Crystal & Space group & System & Method & ΔEQ(Ir) [mm/s] & Main component Vzz of the EFG tensor at Ir [×10²¹ V/m²] & Asymmetry parameter of the electric field gradient at Ir \\
\hline
Ir2NpB2C & I4/mmm, no. 139 & 193Ir Mössbauer spectrum & DFT (r2SCAN) & 6.44 & 41.8 & 0.01 \\